Simulation summary

Q: What does DFT (r2SCAN) give for TmCoSn [Pnma] (remark: 4f moments left out)?
A: The relative change in magnetic moment per unit volumetric strain, (dM/M)/(dV/V) is 1.44 and the bulk modulus (K) is 79.1 GPa.

Q: What does DFT (r2SCAN) give for Cu2BaSiSeS3 [P1, #1]?
A: The mean Ba Bader volume is 27.2 Å3, the mean Cu Bader volume is 16.4 Å3, the mean Si Bader volume is 6.3 Å3, the mean Se Bader volume is 33.0 Å3 and the mean S Bader volume is 28.1 Å3.